Computed values

MgO(100) (clean surface), O atom (bonded to H and C, and to Mg of the surface; donating an H bond to O) of intact adsorbed iPrOH, 0.71 nm⁻² coverage
functional: r²SCAN+rVV10
bond length O-H: 0.99 Å
bond length O-C: 1.44 Å
bond length O-Mg (to the surface): 2.18 Å
hydrogen-bond length from H to its acceptor (donated to O): 1.75 Å
height above the adsorbate-free surface's top heavy atom: 2.1 Å

amorphous HfO₂ bearing 6.7 fluorine atoms per square nanometer, O atom (bonded to H and C, and to Hf of the surface; donating an H bond to O) of intact adsorbed acetylacetone (enol), 0.84 nm⁻² coverage
functional: r²SCAN+rVV10
remark: one small patch, and a learned potential made the glass; the surface is metastable, as it has a lower form
bond length O-H: 1.00 Å
bond length O-C: 1.33 Å
bond length O-Hf (to the surface): 2.80 Å
hydrogen-bond length from H to its acceptor (donated to O): 1.66 Å
height above the adsorbate-free surface's top heavy atom: -1.6 Å